At the HSE06 hybrid DFT level, Au3Cu2 (C2/m) shows an average DOS within approximately ±0.2 eV of the Fermi level of 0.226 states/eV per atom.

At the DFT (PBEsol) level, a (110) slab of tetragonal V-Mo compound V5Mo4 (I4/mmm) (19.3 Å thick) shows an average DOS within approximately ±0.2 eV of the Fermi level of 0.921 states/eV per atom.

According to DFT (PBEsol), a (100) slab of tetragonal Ba-Au-Sn compound BaAuSn3 (I4mm) (7.5 Å thick) (remark: doubtful) has an average DOS within approximately ±0.2 eV of the Fermi level of 0.557 states/eV per atom.

At the PBEsol+SOC level, an isolated sheet of monoclinic manganese tin selenide (MnSnSe4) (P2/m) (1L) shows an average DOS within approximately ±0.2 eV of the Fermi level of 0.227 states/eV per atom, a largest local spin magnetic moment μ_spin of 3.007 μB and a maximum absolute site-resolved orbital moment m_orb of 0.037 μB.

According to DFT (PBEsol), tetragonal calcium nickel germanide (CaNiGe) (P4/nmm) has an average DOS within approximately ±0.2 eV of the Fermi level of 0.716 states/eV per atom.

At the r2SCAN meta-GGA level, the (10-10) surface of CaBi (P63/mmc) (12.6 Å film) (remark: doubtful) shows an average DOS within approximately ±0.2 eV of the Fermi level of 0.281 states/eV per atom.

According to HSE06 hybrid DFT, a (101) slab of MoSi2-type Ti2Pd (I4/mmm) (5.9 Å thick) has an average DOS within approximately ±0.2 eV of the Fermi level of 0.828 states/eV per atom.

At the HSE06 hybrid DFT level, a (101) slab of tetragonal Zr-Sn compound Zr2Sn (I4/mcm) (4.4 Å thick) shows an average DOS within approximately ±0.2 eV of the Fermi level of 0.687 states/eV per atom.

According to r²SCAN+D3(BJ), a (010) slab of monoclinic Y-Pt-Ga compound Y2PtGa2 (C2/m) (4.3 Å thick) has an average DOS within approximately ±0.2 eV of the Fermi level of 0.845 states/eV per atom.

According to HSE12, the (10-10) surface of LuIrSn (P-62m) (6.4 Å film) has an average DOS within approximately ±0.2 eV of the Fermi level of 0.657 states/eV per atom.

According to vdW-DF2, rhombohedral manganese palladium sulfide (MnPdS2) (R-3m) has an average DOS within approximately ±0.2 eV of the Fermi level of 0.572 states/eV per atom, a Fermi-surface average of v_F of 2.473 10⁵ m/s, a spin polarization around the Fermi energy of -16.49 % and a largest local spin magnetic moment μ_spin of 2.747 μB.

At the r²SCAN+rVV10 level, a (100) slab of tetragonal Ir-Rh compound Ir3Rh (I4/mmm) (5.7 Å thick) (remark: doubtful) shows an average DOS within approximately ±0.2 eV of the Fermi level of 1.271 states/eV per atom.

At the DFT-LDA level, a (110) slab of cubic Ti-Co-Ni-Zn compound TiCoNiZn (F-43m) (8.1 Å thick) shows an average DOS within approximately ±0.2 eV of the Fermi level of 0.725 states/eV per atom.

According to DFT-LDA, a (110) slab of Au-Al compound Au2Al (thickness of about 8 Å, with substitution of the outermost Al by Mg) (remark: doubtful) has an average DOS within approximately ±0.2 eV of the Fermi level of 0.297 states/eV per atom.

According to DFT (PBEsol), a (100) slab of orthorhombic Ti-Co compound Ti3Co (Imm2) (8.6 Å thick) has an average DOS within approximately ±0.2 eV of the Fermi level of 1.449 states/eV per atom.

According to TM, the (110) surface of PtAu3 (Pmmm) (7.0 Å film) (remark: doubtful) has an average DOS within approximately ±0.2 eV of the Fermi level of 0.409 states/eV per atom.

According to DFT (PBEsol), rhombohedral Ca-Rh-Au compound Ca4RhAu3 (R-3m) has an average DOS within approximately ±0.2 eV of the Fermi level of 0.488 states/eV per atom, a Hill shear modulus of 25.61 GPa, an E_VRH of 67.39 GPa, a stiffness matrix element C11 of 99.36 GPa, a stiffness matrix element C12 of 44.60 GPa and a stiffness matrix element C13 of 40.18 GPa.

According to DFT-LDA, a (001) slab of tetragonal yttrium nickel nitride (Y2NiN2) (I4/mmm) (11.9 Å thick) has an average DOS within approximately ±0.2 eV of the Fermi level of 0.388 states/eV per atom.

According to rMS-RPBEl, SrCa2Al (P4mm) has an average DOS within approximately ±0.2 eV of the Fermi level of 0.736 states/eV per atom and a Fermi-surface average of v_F of 4.075 10⁵ m/s.

At the rMS-RPBEl level, the (010) surface of CaRh2B2 (Fddd) (9.2 Å film) shows an average DOS within approximately ±0.2 eV of the Fermi level of 0.371 states/eV per atom.

According to DFT-LDA, a (101) slab of tetragonal Ag-Cu compound Ag2Cu5 (I4/mmm) (8.2 Å thick) has an average DOS within approximately ±0.2 eV of the Fermi level of 0.298 states/eV per atom.

At the DFT-LDA level, Ca4SnP (P4/mmm) shows an average DOS within approximately ±0.2 eV of the Fermi level of 0.442 states/eV per atom.

According to HSE06 hybrid DFT, the (11-20) surface of Mg6Pd2Zn (P-3m1) (9.2 Å film) (remark: doubtful) has an average DOS within approximately ±0.2 eV of the Fermi level of 0.321 states/eV per atom.

At the rev-vdW-DF2 level, a (110) slab of tetragonal La-Cu-Zn compound La3Cu2Zn (P4/mmm) (7.7 Å thick) shows an average DOS within approximately ±0.2 eV of the Fermi level of 1.057 states/eV per atom.

According to WC, a (10-10) slab of hexagonal Mg-Cu-Ga compound MgCu3Ga2 (P63/mmc) (10.8 Å thick) has an average DOS within approximately ±0.2 eV of the Fermi level of 0.298 states/eV per atom.

At the DFT (PBEsol) level, a (11-20) film of RuB (about 7 Å thick, with Os for the outermost Ru) shows an average DOS within approximately ±0.2 eV of the Fermi level of 0.616 states/eV per atom.

At the HSEsol level, a (10-10) slab of hexagonal Mg-La-Pt-Pd compound Mg3La3Pt2Pd (P-62m) (19.8 Å thick) shows an average DOS within approximately ±0.2 eV of the Fermi level of 0.680 states/eV per atom.

According to r²SCAN-L, a (100) slab of tetragonal V-Cr-Mn compound VCr2Mn (I4/mmm) (8.0 Å thick) has an average DOS within approximately ±0.2 eV of the Fermi level of 1.058 states/eV per atom.

At the DFT (PBEsol) level, tetragonal Ag5SF4 (I4/m) shows an average DOS within approximately ±0.2 eV of the Fermi level of 0.454 states/eV per atom, a stiffness matrix element C11 of 97.46 GPa, a stiffness matrix element C12 of 61.25 GPa, a stiffness matrix element C13 of 55.85 GPa, a stiffness matrix element C33 of 111.0 GPa and a stiffness matrix element C44 of -1.53 GPa.

At the WC level, orthorhombic Ru-Ir compound Ru3Ir (Pmmn) shows an average DOS within approximately ±0.2 eV of the Fermi level of 0.835 states/eV per atom.

At the r2SCAN meta-GGA level, a (110) slab of tetragonal titanium tantalum niobium nitride (TiTaNb2N4) (P4mm) (10.8 Å thick) shows an average DOS within approximately ±0.2 eV of the Fermi level of 0.360 states/eV per atom.

At the DFT (PBEsol) level, a (101) film of Ca5Ag4Zn (about 7 Å thick ({510} on the underlying cubic axes), with Au for the outermost Ag) shows an average DOS within approximately ±0.2 eV of the Fermi level of 0.621 states/eV per atom.